Within HISS, a neutral H interstitial in CoCrFeO4 in Imma (28-atom cell) (remark: not the ground state) is found to have a M_tot per cell of 43 μ_B and a maximum site-projected spin moment of 4.093 μ_B.

The (101) surface of HfTi2Al4 in I4/mmm (16.6 Å film) was studied in r²SCAN+SOC, where its work function φ equals 4.48 eV.

Al5AsSb4 in Imm2 was studied in HSE12s+SOC, where its electron effective mass equals 0.38 mₑ.

NdCo2P2 in I4/mmm was studied in HSE06, where its net magnetic moment μ equals 0.97 Bohr magnetons per atom.

Within r2SCAN, a substitutional Zn impurity at the B site (next to 3 As and 1 P) in B4NP2As in #8 (on 1 of 16 sublattice sites) is found to have a substitution energy of 2.39 eV.

Within rMS-RPBEl, the (11-20) La6RhCo2 surface in P-31m, No. 162 (13.9 Å thick film) (remark: doubtful: it includes the strain energy of another functional's geometry) is found to have a surface formation energy of 0.83 J/m2.

A germanium atom occupying a bismuth lattice site (Ge_Bi) in Zr6RhBi2 in P-62m, No. 189 (sublattice concentration 1/6) was studied in PET-OMat-S (machine-learned potential), where its substitution energy equals -0.95 eV.

the (010) Ca2N2I surface in C2/c, No. 15 (8.1 Å thick film) was studied in optPBE-vdW, where its CBM depth below vacuum equals 2.84 eV.

the (001) TiTaSn surface in I4/mmm, No. 139 (21.9 Å thick film) was studied in HSE06, where its work function φ equals 4.13 eV.

Within r2SCAN, In substituting for Mg in LiMgPdSn in F-43m (12.5% In) is found to have a density of electronic states g(E) within roughly 0.4 eV on either side of the Fermi level of 0.241 states/eV per atom.

CaHSBr in P63mc was studied in LDA, where its calculated maximum gap around the Fermi energy equals 4.076 eV and its calculated energy gap between occupied and unoccupied states equals 4.076 eV.

The neutral indium vacancy (V_In) (site 1 of 2) in CaIn2SnO6 in R3, No. 146 (30-atom host supercell) was studied in optPBE-vdW (remark: doubtful: the cell, or its vacuum, may be too small for this result), where its maximum site-projected spin moment equals 0.765 μ_B.

Within r2SCAN, chalcopyrite CdSnSb2 is found to have a Hill-averaged shear modulus GH of 20.13 GPa, a Young's modulus E in the Hill approximation of 52.21 GPa, a c11 of 60.49 GPa, a c12 of 33.81 GPa, a c13 of 34.09 GPa and a c33 of 59.97 GPa.

Within HSE06, the (001) surface of Ta2W3 in P4/mmm (8.0 Å film) (remark: doubtful: it includes the strain energy of another functional's geometry) is found to have a surface formation energy of 4.85 J/m2.

NaLiTe in P4/nmm, No. 129 was studied in PBEsol, where its K0 equals 25 GPa.

The (110) surface of Mg3ScNi4 in P4/mmm (6.5 Å film) was studied in r2SCAN, where its surface formation energy equals 1.43 J/m2.

L12 Fe3Ga in Pm-3m was studied in PBEsol, where its c44 equals 137.3 GPa, its maximum site-projected spin moment equals 2.344 μ_B and its νH equals 0.339. In experiments on Fe3Ga (Fm-3m), the ordered moment is 1.5 μB (for Fe, 298 K, site A).

A (100) film of Ta2WMo6 (about 12 Å thick (on the ordered crystal's own axes)) was studied in HSE06, where its density of electronic states g(E) within roughly 0.2 eV on either side of the Fermi level equals 0.489 states/eV per atom.

A silver atom occupying an indium lattice site (Ag_In) in ZrZnInAl in Pmmm, No. 47 (sublattice concentration 1/8) was studied in r2SCAN, where its substitution energy equals 0.03 eV.

Pb substituting for Ga in MgIr4Zn2Ga in P4/mmm (1 in 4) was studied in r2SCAN, where its a-axis length equals 4.310 Å, its c equals 6.089 Å, its average distance from the dopant site to its 8 nearest neighbors equals 2.697 Å and its volume change per atom equals 2.196 %.

Within SCAN+rVV10, Ag8PdZnAl2 in I4mm (far pair) (remark: doubtful: it includes the strain energy of another functional's geometry) is found to have an energy change ΔE on forming the pair from isolated defects of 0.162 eV.

Cu2B2S2TeSe in C2, No. 5 was studied in HSE03+SOC, where its mh* (harmonic average over directions) equals 0.362 mₑ, its Hill-averaged shear modulus GH equals 49.45 GPa, its Young's modulus E in the Hill approximation equals 125.7 GPa, its maximum zone-centre vibrational frequency of the computational cell equals 649.3 cm^-1, its alloy formation enthalpy from the I212121 parent compounds CuBSSe and CuBSTe equals 8.938 meV per atom and its νH equals 0.271.

CoNi5 in P-6m2, No. 187 was studied in PBEsol, where its net magnetic moment μ equals 0.80 Bohr magnetons per atom.

A sulfur atom occupying a nitrogen lattice site (S_N) (next to 1 B) in GaB3N3P in P3m1, No. 156 (8.33% S substitution) was studied in TASK, where its calculated maximum gap around the Fermi energy equals 1.038 eV and its calculated energy gap between occupied and unoccupied states equals 0.000 eV.